When Mo2AsP [Pmm2] (4 + 4 superlattice) is calculated with r2SCAN, the enthalpy of formation is -0.5 eV atom⁻¹.

We ran r²SCAN+rVV10 on Rh3Co3V2 [No. 166] (superlattice with a 1 + 1 repeat) (remark: doubtful: it includes the strain energy of another functional's geometry) and found that its enthalpy of formation is -0.1 eV atom⁻¹.

When Al2Cu3NiHf2 [No. 156] is calculated with PBEsol, the enthalpy of formation is -0.4 eV atom⁻¹.

We ran PBEsol on CuIr2Co2Fe3 [No. 99] (superlattice with a 1 + 1 repeat) and found that its enthalpy of formation is 0.1 eV atom⁻¹.